First-principles data

r2SCAN on r2SCAN+rVV10 geometries gives intact adsorbed W(CO)6 on HfO2(-111) (monoclinic, fluorinated, F coverage 18.3 nm⁻²) (adsorbed at an areal density of 0.76/nm²) (remark: the surface is metastable, as it has a lower form; a bond of the surface opens) a shift of the vacuum level by the adsorbate (relative to the adsorbate-free surface) of -0.55 eV.